Calculated properties

| Formula | Case | Method | Remark | Result |
|---|---|---|---|---|
| parallel bilayer of BN in Ab Ab stacking | biaxial strain ε = -1%, site order: bottom to top, uppercase = anion | r2SCAN+rVV10 | not checked against measurements | energy relative to Ab Bc stacking 27.37 meV per unit cell; interlayer distance between facing atomic planes 3.566 angstrom |
| HfCl4···SiH(NH2)3 reactant complex on the gas-phase pathway to HfHCl3 + SiCl(NH2)3 | singlet; second reactant: a molecular model of a hydride on nitride; surface modeled: silicon nitride | ωB97X-D3(BJ) | - | ΔS with respect to the free reactants at 298 K and 1 bar -185.7 J/(mol K); length of the extra hafnium-nitrogen bond connecting the two reaction partners 2.38 angstrom; Mayer bond order of the additional Hf–N bond between the two reactants 0.43; Hirshfeld charge of the first reactant fragment -0.41 e |
| InGaZnO4 in the amorphous state | Ga atom (with a share of the trapped electrons; neighbours O at 1.87, 1.88 and 1.93 Å; nearest metal In at 2.95 Å; 3.69 Å from the defect) at interstitial H (charge -1; as a hydroxyl; nearest metals Ga at 2.2 Å, Ga at 2.5 Å, Ga at 2.7 Å, Zn at 2.8 Å and In at 3.0 Å) | r²SCAN | such values missed their lab check; a learned potential made the glass; metals trap two of the electrons, and in HSE06 such forms are almost never as stable as charge +1; includes a lasting rearrangement of the glass | NQCC C_Q for Ga-71 14.3 MHz; EFG tensor asymmetry 0.33 |
| a-SiO2 slab with 4.1 surface OH per nm² | MoO2Br2 adsorbed on a full inhibitor layer of (dimethylamino)trimethylsilane (bound by SiMe3(NMe2) + H* → SiC3H9* + C2H7N; 2.8 per nm²), cell footprint 1.45 nm² | transition-state theory on optB88-vdW//r2SCAN+rVV10 | not checked against measurements; one patch of a glass that a learned potential made; the slab has a lower form; with estimated vibrations | common logarithm of k_des in s⁻¹ for the molecularly adsorbed species leaving intact at 250 °C 12.7 |
| an isolated pair of neutral Cl and Ir atoms | lowest electronic state found, the interaction energy over the bare nuclei's repulsion | scalar-relativistic r2SCAN | not checked against measurements | Coulomb screening function at an internuclear distance of 0.7 Å 0.0217; Coulomb screening function at an internuclear distance of 0.8 Å 0.0150; Coulomb screening function at an internuclear distance of 0.9 Å 0.0102 |
| (100) silicon with a 2×1 dimer reconstruction and every dimer atom singly F-terminated | etch step (*Si)SiF3 + HCl(g) → *SiH + SiClF3(g) (HCl breaking the last Si-Si back bond; once the site has reacted with 2 F2), computational cell spanning 1.18 nm² in the surface plane | rev-vdW-DF2//r2SCAN+rVV10 | r2SCAN+rVV10 missed its lab check on barriers; may include the relief of strain in an etched pit | reverse barrier from the adsorbed products 2.70 eV |
| RuAl(110) (clean surface) | intact adsorbed hexafluorobutadiene, surface coverage 1.00 nm⁻² | r2SCAN on r2SCAN+rVV10 geometries | at best metastable, as a reacted form is lower | Φ (with adsorbate) 5.48 eV |
| gas-phase reaction Al(iBu)3 → AlH(iBu)2 + Me2C=CH2 | - | PBE0-D3(BJ) | - | magnitude of the imaginary frequency at the transition state 594 cm-1; TS C-H bond distance (cleaving bond) 1.758 angstrom; TS Al-C bond distance (cleaving bond) 2.116 angstrom; d(Al-H) of the forming bond in the transition state 1.667 angstrom |
| wet chemical oxidation of the Ga-As bond in GaAs (cluster model Ga(OH)2(H2O)-AsH2) by aqueous H2O2 | 1 further explicit water, etchant at 1 mol/L, multistep oxidation | LC-ωPBE-D3(BJ)/SMD//B3LYP-D4 | this method missed its lab check; the change with temperature is unreliable; B3LYP-D4 and ωB97M-V disagree, so the saddle may be misplaced; the metal has fewer neighbors than in many solids, so may react far more easily than its film; the metal may hold too few waters; ωB97M-V's barriers on metals are below measured ones | log10 of the Eyring rate constant per bond (s⁻¹) at 80 °C and 1 M etchant -8.4 |
| clean Cu(111) | reaction Ru(EtCp)2 → C14H17Ru* + H* (by C-H scission; Ru(EtCp)2 = bis(ethylcyclopentadienyl)ruthenium) at a full inhibitor layer of 1,3-dimethylimidazol-2-ylidene (bound by IMe → C5H7N2* + ½ H2; 3.4 per nm²), less one molecule per cell,, lateral cell area 1.48 nm², under 10 Pa of gas | transition-state theory on r2SCAN+rVV10 | not checked against measurements; an unconfirmed saddle; with estimated vibrations | kB T² d ln k/dT for the reaction from the adsorbed state at 250 °C 1.48 eV; lg(A/s⁻¹) for the forward reaction of the adsorbed reactant, T = 250 °C 13.9; base-10 logarithm of the unimolecular rate constant from the adsorbed state in s⁻¹ at 250 °C -0.3; log10 of the rate constant of the reverse reaction in s⁻¹ at 250 °C 5.4; log10 of the probability of reaction per gas-surface collision at 250 °C -11.2 |
| attack of H3PO4(aq) that breaks the Si–N bond of Si(NH2)2(OH)-NHSiH3 (a cluster representing silicon nitride) | associative attack at 1 molar etchant, with 3 more water molecules included explicitly | ωB97M-V/C-PCM//B3LYP-D4 | this method missed its lab check | relative Gibbs energy of the post-reaction complex (25 °C, separated reactants as zero) -87.5 kJ mol⁻¹ |
| amorphous HfO2 with 6.7 OH per nm² | C atom (bonded to 2 H, N and C) of intact adsorbed BuNH2, coverage 0.84 per nm² | r2SCAN on r2SCAN+rVV10 geometries | one small patch, and a learned potential made the glass | C Bader charge (ground state) 0.34 e; net Bader charge of the core-ionized carbon atom, core-hole charge included -0.75 e; ΔN_Bader of the adsorbate (core-hole state minus ground state, overestimates charge transfer) 0.12 |
| a-Al2O3 slab with 7.2 surface OH per nm² | MoO2Cl2 adsorbed on a full inhibitor layer of ethanol (bound by EtOH + OH* → C2H5O* + H2O; 5.4 per nm²), less one molecule per cell,, cell footprint 1.11 nm² | r2SCAN+rVV10 | one patch of a glass that a learned potential made; the slab has a lower form | shortest distance from the molecule's O to the surface's Al 2.03 angstrom; precursor Mo height above the top non-hydrogen atom of the undisturbed layer -0.2 angstrom; net molecular charge in the adsorbed state (Bader partitioning) -0.16 e |
| decomposition of Al(CH3)3* to Al(CH3)2* + CH3* on the (111) face of Al3Sc terminated by both aluminum and scandium and carrying 16.4 Al adatoms per square nanometer | 1.16 nm² of surface per periodic cell | r2SCAN+rVV10//rev-vdW-DF2 | the same calculation in rev-vdW-DF2 missed its lab check on clean surfaces' barriers; the surface itself rearranges; only an estimate, as no saddle converged | transition-state energy referenced to the vapor-phase reactant -1.10 eV; ΔEa,app (covered − clean), with gas-phase reference states -0.11 eV |
| hydrogen-passivated (2×1) reconstruction of the silicon (001) surface, outside the reaction site | reaction SiH3CH3(g) → SiH3* + CH3* (dissociative adsorption; SiH3 goes to the Ge atom and CH3 to the Si atom) at neighbouring atoms of two dimers in one row (bare Si and bare Ge), cell cross-section 2.36 nm² parallel to the surface | r2SCAN+rVV10 | - | r(Si-Ge), bond formed, in the product geometry 2.37 angstrom; r(C-Si), bond formed, in the product geometry 1.89 angstrom |
| B-substituted Al0.75Sc0.25N in the zinc blende structure, with a B cation site fraction of 8.33% | relaxed lattice parameters and positions (zero stress), one Al32Sc12B4N48 SQS, no configurational averaging | r²SCAN | not checked against measurements | energy relative to the wurtzite phase 96.0 meV per formula unit |
| Σ3 (111)[1-10] symmetric tilt grain boundary in fcc Rh | tension normal to the boundary at 0 K, lateral lattice fixed, 12-site bicrystal, minimum width 2.7 Å, boundary spacing 13 Å, 450 eV cutoff | PBEsol | not checked against measurements; usually a few % past an instability | σ_ideal (peak normal tensile stress) 42.0 GPa |
| amorphous Si3N4, surface groups: 4.3 NH2/nm² + 4.3 NH/nm² | bis(dimethylamino)dimethylsilane adsorbed, cell footprint 1.16 nm² | transition-state theory on rev-vdW-DF2//r2SCAN+rVV10 | not checked against measurements; one patch of a glass that a learned potential made; the slab has a lower form | Arrhenius activation energy of molecular desorption at 250 °C 0.55 eV; common logarithm of k_des in s⁻¹ for the molecularly adsorbed species leaving intact at 150 °C 11.7; common logarithm of k_des in s⁻¹ for the molecularly adsorbed species leaving intact at 250 °C 12.9 |
| a Ga dangling bond (backed by two As and one O) near the interface of Al2O3 on cation-terminated In0.5Ga0.5As(001) | 0.3 Å into the In0.5Ga0.5As from interface 2, the lower cation-terminated (001) face of In0.5Ga0.5As against Al2O3 | HSE06 | one site in one model; one charge is only metastable; this method failed its lab check on Si and SiC | (+1/0) charge transition level above the VBM of In0.5Ga0.5As 1.17 eV; CTL (+1/0) depth below the In0.5Ga0.5As CBM -0.65 eV; defect level (+1/0) above EV of a-Al2O3 3.10 eV; (+1/0) charge transition level below the CBM of amorphous Al2O3 2.34 eV |
| amorphous indium gallium zinc oxide with an atomic ratio of In:Ga:Zn = 3:1:2 | O atom (bonded to 2 In and 1 Zn; 3.18 Å from the defect) at an O vacancy holding one H (charge +1; as H on metal; the missing O was bonded to 4 In; nearest metals In at 2.0 Å, In at 2.3 Å, In at 2.4 Å, In at 2.4 Å and In at 3.4 Å) | r²SCAN | not checked against measurements; a learned potential made the glass; the structure isn't a minimum in HSE06; includes a lasting rearrangement of the glass; without the cell's charged background, about 0.2 eV higher per unit of positive charge; with the core hole its sign may differ | O 1s BE shift (initial state only) vs. mean O BE of the defect-free film 0.28 eV; initial-state oxygen 1s core-electron binding energy minus that of the same atom without the defect 0.16 eV |
| amorphous indium gallium zinc oxide with an atomic ratio of In:Ga:Zn = 3:1:1 | In atom (neighbours O at 2.04, 2.06, 2.12 and 2.21 Å; H at 1.89 Å; nearest metal Zn at 3.01 Å; 1.89 Å from the defect) at interstitial H (charge 0; as H on metal; nearest metals Zn at 1.7 Å, In at 1.9 Å, In at 3.4 Å, In at 3.5 Å and Zn at 3.6 Å) | LAK on r2SCAN geometries | a learned potential made the glass; the structure isn't a minimum in HSE06; the isotropic part lacks core polarization; this form is never the stable one in HSE06 | ¹¹⁵In Fermi contact hyperfine coupling -29.0 MHz; weakest principal hyperfine coupling to the indium-115 nucleus 9.0 MHz; ¹¹⁵In HFCC (intermediate-magnitude principal component) -44.0 MHz; largest-magnitude principal value of the ¹¹⁵In hyperfine tensor -53.0 MHz |
| oxygen-transfer redox reaction RhCl(CO)2(g) + N2O(g) → RhOCl(CO)2(g) + N2(g) | - | transition-state theory with Eckart tunneling on ωB97M-V//ωB97X-D3(BJ) | this method missed its lab check on rates; needs a change of spin, so may be far slower | common logarithm of the limiting high-pressure second-order rate constant in cm³/(molecule·s) at 100 °C via the singlet pathway -28.7; common logarithm of the limiting high-pressure second-order rate constant in cm³/(molecule·s) at 200 °C via the singlet pathway -25.4; common logarithm of the limiting high-pressure second-order rate constant in cm³/(molecule·s) at 300 °C via the singlet pathway -23.2; common logarithm of the limiting high-pressure second-order rate constant in cm³/(molecule·s) at 400 °C via the singlet pathway -21.6 |
| orthorhombic GeSe | Ni in an interstitial position (Ni_i), chemical potentials referenced to the elemental phases | HSE06 | a lower state may be missing; a hybrid suits this metal reservoir poorly; not checked against measurements | formation energy (EF = Eg/2) 0.58 eV; stable charge state q at midgap EF 1 e; charge-state +2 formation energy (EF at the VB maximum) -0.39 eV; charge-state +1 formation energy (EF at the VB maximum) -0.10 eV; charge-state 0 formation energy (EF at the VB maximum) 0.67 eV |
| single Ru_Si defect 1.5 Å beneath the Si-terminated CoSi2(111) surface | - | r2SCAN+rVV10 on rescaled rev-vdW-DF2 geometries | the same calculation in rev-vdW-DF2 missed its lab check on pure metals; the thin clean slab is slightly more stable with its upper planes slid | substitution energy E_sub (Ru on the Si site, elemental solid reference states) 0.74 eV; seg. energy (ref. like site at depth 6.1 Å, negative favors this site) 0.31 eV |